1. Tl3AsS3 (space group R3m, rhombohedral), biaxially strained by -1.6% in the (0001) plane: SevenNet-0 (machine-learned potential) (remark: doubtful: it relaxed to a cell whose proportions differ from the given one's by over 8%) strain energy Es 0.173 meV/atom, avg. in-plane stress (+ = tension) -0.049 GPa
2. Tl3AsSe3 (space group R3m), +1.5% uniaxial strain along [1-100]: rev-vdW-DF2 strain energy Es 0.337 meV/atom, tension-positive uniaxial stress 0.206 GPa
3. half-Heusler YNiBi (space group F-43m), +2% biaxial strain in the (001) plane: optB88-vdW strain energy Es 10.53 meV/atom, avg. in-plane stress (+ = tension) 3.580 GPa
4. V6ZrHfGe4 (space group Amm2, orthorhombic), biaxially strained by -1.2% in the (001) plane: r²SCAN strain energy Es 4.508 meV/atom, avg. in-plane stress (+ = tension) -3.848 GPa
5. CaSiP2O8 (space group C2/c, monoclinic), [001] axis strained uniaxially by -2.4%: GGA-PBEsol strain energy Es 2.895 meV/atom, tension-positive uniaxial stress -3.275 GPa
6. ordered In0.8Ga0.2N (space group I-4, tetragonal), biaxially strained by +1.2% in the (001) plane: GGA-PBEsol strain energy Es 1.886 meV/atom, avg. in-plane stress (+ = tension) 1.729 GPa
7. ULi6O6 (space group R-3m, rhombohedral), biaxially strained by +1% in the (0001) plane: GGA-PBEsol strain energy Es 1.260 meV/atom, avg. in-plane stress (+ = tension) 1.777 GPa
8. Mg2Co2Ga3 (space group C2/m), -1% biaxial strain in the (001) plane: PET-OMat-S (machine-learned potential) strain energy Es 1.200 meV/atom, avg. in-plane stress (+ = tension) -1.228 GPa
9. In3Cu2Ti3 (space group P-62m, hexagonal), (0001) biaxial strain, ε∥ = +1.6%, ε⊥ = 0: r²SCAN (remark: doubtful) strain energy Es 7.012 meV/atom, avg. in-plane stress (+ = tension) 3.832 GPa
10. Te2SeSO8 (space group Cm), +0.5% uniaxial strain along [010]: PET-OMat-S (machine-learned potential) strain energy Es 0.237 meV/atom, tension-positive uniaxial stress 0.956 GPa
11. ordered HgS0.6Se0.4 (space group Cm, monoclinic), [010] axis strained by +2.4%, remaining dimensions unchanged: r²SCAN strain energy Es 3.732 meV/atom, tension-positive uniaxial stress 1.848 GPa
12. chalcopyrite CdSiP2, biaxially strained by -0.75% in the (001) plane: MACE-MPA-0 (machine-learned potential) strain energy Es 0.759 meV/atom, avg. in-plane stress (+ = tension) -0.745 GPa